Task: estimate the r2SCAN+rVV10 result for the etch step NF3(g) → F (on 1 Al) + NF2 (on 2 Al) (NF3 breaking its N-F bond) on bare Al(111) (1.10 nm² cell) (remark: not checked against measurements).
Answer: energy barrier from the adsorbed state 0.14 eV, saddle-point energy relative to the separated reactants 0.01 eV, activation barrier in the reverse direction 3.98 eV and overall activation barrier (maximum energy increase from any state to a subsequent one) 0.14 eV

Task: estimate the RPBE//r2SCAN+rVV10 result for the reaction SiHCl3(g) → SiHCl2* + Cl* (dissociative adsorption; SiHCl2 goes to the Ge adatom and Cl to the Ge rest atom) at an adatom and the nearest rest atom (bare Ge and bare Ge) on clean germanium (111) surface with a 2×2 array of adatoms (1.66 nm² cell) (remark: r2SCAN+rVV10 missed its lab check on barriers).
Answer: energy barrier measured from the adsorbed state 1.10 eV, ΔETS with reactants at infinite separation as reference 1.39 eV, ΔE‡_rev 1.58 eV and effective energy barrier (largest climb from any state to any later state on the path) 1.39 eV

Q: What does rev-vdW-DF2//r2SCAN+rVV10 give for the reaction O-H* + Si3H8 → O-SiH2(SiH3)* + SiH4 on a-Al₂O₃ (7.2 OH/nm²) (1.11 nm² cell) (remark: r2SCAN+rVV10 missed its lab check on barriers; a higher saddle may lie on the way; includes a surface proton's move; one patch of a glass that a learned potential made; other bonds change too; the slab has a lower form)?
A: The reaction barrier from the adsorbed state is 1.09 eV.

Q: What does ωB97M-V//r2SCAN+rVV10 with a CCSD(T) cluster correction give for the reaction H(g) + F* → HF(g) (abstraction by a radical) at a surface C atom at a step's edge on otherwise H-terminated 4H-SiC(0001) with bilayer steps (a neighbouring C bears H, 2.62 nm² cell) (remark: r2SCAN+rVV10 missed its lab check on barriers; a barrierless path may exist)?
A: The energy barrier measured from the adsorbed state is 0.80 eV, the ΔETS with reactants at infinite separation as reference is 0.82 eV, the reverse barrier from the adsorbed products is 2.81 eV and the overall energy barrier including desorption (largest rise from any state to a later one) is 0.82 eV.

Task: estimate the HSE06-D3(BJ)//r2SCAN+rVV10 result for the etch step (*Si)CF3 → *SiF + CF2(g) (CF2 leaving; once the site has reacted with 2 F2; C in place of the reacting Si atom) on Si(100)-(2×1), with one F on each dimer atom (1.18 nm² cell) (remark: r2SCAN+rVV10 missed its lab check on barriers; a lower path may exist; other bonds change too; the saddle covers only part of the step).
Answer: activation energy Ea 1.50 eV and overall energy barrier (largest increase from any state to a subsequent one, including desorption) 1.50 eV

Task: estimate the r2SCAN+rVV10 result for the reaction MoOCl4 → MoOCl3* + Cl* at a full inhibitor layer of ethanol (bound by EtOH → C2H5O* + ½ H2; 6.7 per nm²) on TiN (100), bare (1.78 nm² cell) (remark: not checked against measurements; the adsorbed precursor is ionized, so this holds only at about one per cell).
Answer: reaction barrier from the adsorbed state 0.66 eV

Task: estimate the r2SCAN+rVV10 result for the reaction MoCl5 → MoCl5* (between the inhibitors) at a full inhibitor layer of pivalic acid (bound by tBuCOOH → C5H9O* + O* + ½ H2; 2.6 per nm²) on bare Mo(110) surface (1.54 nm² cell) (remark: not checked against measurements; the adsorbed precursor is ionized, so this holds only at about one per cell; the top may be a constrained point on the way into the layer).
Answer: reaction barrier from the adsorbed state 0.20 eV

Q: What does r2SCAN+rVV10 give for the reaction Al (adatom) + Ga (top layer) → Al (top layer) + Ga (adatom) (an adatom's exchange into the top layer) on adsorbate-free GaN(11-20) (1.14 nm² cell) (remark: not checked against measurements; its electronic state is in doubt)?
A: The energy barrier is 1.29 eV and the ΔE‡_rev is 3.01 eV.

Q: What does r2SCAN on r2SCAN+rVV10 geometries give for the reaction Si-Si + HF → Si-F + H-Si of one molecule with one Si-Si bond in a-Si:H with 10 at.% H (H₁₂Si₁₀₈ model) (at one 2.45 Å bond picked for a low transition state, with the attacked Si bonded to 4 Si, and the leaving Si to 4 Si at angles of 102°, 114° and 118° to the bond) (remark: barely checked against measurements; a learned potential made the glass; other bonds change too; probably about 0.2 eV too low, to judge by coupled cluster on molecules; the highest of 4 saddles; a higher saddle may lie on the way)?
A: The barrier height from the molecule's lowest-energy configuration adjacent to the bond is 0.81 eV.

Task: estimate the RPBE//r2SCAN+rVV10 result for the reaction O-H* + HfCl4 → O-HfCl3* + HCl (first ligand exchange) on anatase TiO₂(001) with a terminal hydroxyl coverage of 4.7 OH/nm² (1.28 nm² cell) (remark: r2SCAN+rVV10 missed its lab check on barriers; a lower path may exist).
Answer: energy barrier measured from the adsorbed state 0.27 eV, ΔETS with reactants at infinite separation as reference 0.78 eV, reverse barrier from the adsorbed products 0.52 eV and overall energy barrier including desorption (largest rise from any state to a later one) 0.78 eV

Task: estimate the r2SCAN+rVV10 result for the reaction GaCH3(g) + H* → GaH(CH3)* (insertion in a surface bond) at a surface P atom on H:In₀.₅Ga₀.₅P(001)-2×2 (one H on each dimer, 1.28 nm² cell) (remark: not checked against measurements; one random arrangement of the alloy).
Answer: energy barrier measured from the adsorbed state 0.52 eV, ΔETS with reactants at infinite separation as reference -0.37 eV and ΔE‡_rev 1.30 eV

Task: estimate the RPBE//r2SCAN+rVV10 result for the etch step (*N)Si(OH)3 + H2O(g) → *NH + Si(OH)4(g) (H2O breaking the last Si-N back bond; once the site has reacted with 2 H2O) on β-Si₃N₄(0001) with a NH₂ coverage of 6.0 nm⁻² and a NH coverage of 6.0 nm⁻² (1.50 nm² cell) (remark: r2SCAN+rVV10 missed its lab check on barriers).
Answer: energy barrier from the adsorbed state 1.81 eV, saddle-point energy relative to the separated reactants 1.66 eV and reverse barrier from the adsorbed products 2.72 eV

Q: What does ωB97M-V//r2SCAN+rVV10 give for the reaction O-SiMe(OMe)2* + H2O → O-SiMe(OH)(OMe)* + MeOH (co-reactant's ligand exchange; following O-H* + SiMe(OMe)3 → O-SiMe(OMe)2* + MeOH; the grafted Si is bonded to one O of the surface) on a-SiO₂ with 4.1 OH/nm² (1.45 nm² cell) (remark: r2SCAN+rVV10 missed its lab check on barriers; one patch of a glass that a learned potential made)?
A: The energy barrier measured from the adsorbed state is 1.18 eV, the ΔETS with reactants at infinite separation as reference is 0.71 eV and the reverse barrier from the adsorbed products is 0.92 eV.

Q: What does HSE06-D3(BJ)//r2SCAN+rVV10 give for the reaction C3H9Si* + H2O → C3H10OSi + H* at a full inhibitor layer of (dimethylamino)trimethylsilane (bound by SiMe3(NMe2) + H* → SiC3H9* + C2H7N; 2.8 per nm²) on Cu₂O(100) with a bridging OH density of 5.6 nm⁻², as a model of the native oxide on Cu (1.43 nm² cell) (remark: r2SCAN+rVV10 missed its lab check on layers' densities and losses)?
A: The reaction barrier from the adsorbed state is 1.29 eV, the ΔE‡ relative to the separated reactants is 1.22 eV, the energy of the adsorbed products relative to the separated reactants is -0.21 eV, the reaction energy to the fully separated products, referenced to the separated reactants is 0.70 eV and the product desorption energy is 0.91 eV.

Q: What does RPBE//r2SCAN+rVV10 give for the ligand transfer F* + SiCl2(CH3)2 → Cl* + SiFCl(CH3)2, which hands Cl to a top Zn atom (originally bonded to 5 F) on ZnF₂(110) surface (1.65 nm² cell) (remark: r2SCAN+rVV10 missed its lab check on barriers)?
A: The energy barrier from the adsorbed state is 0.86 eV, the saddle-point energy relative to the separated reactants is 0.99 eV, the reverse barrier from the adsorbed products is 0.69 eV and the overall barrier including desorption (largest rise from any state to a later one) is 0.99 eV.

Q: What does RPBE//r2SCAN+rVV10 give for the ligand transfer F* + SiHCl(CH3)2 → Cl* + SiHF(CH3)2, which hands Cl to the added Al atom (originally bonded to 5 F) on α-AlF₃(01-12) with one extra AlF₃ formula unit (1.92 nm² cell) (remark: r2SCAN+rVV10 missed its lab check on barriers)?
A: The energy barrier from the adsorbed state is 1.35 eV, the saddle-point energy relative to the separated reactants is 1.27 eV and the reverse barrier from the adsorbed products is 0.26 eV.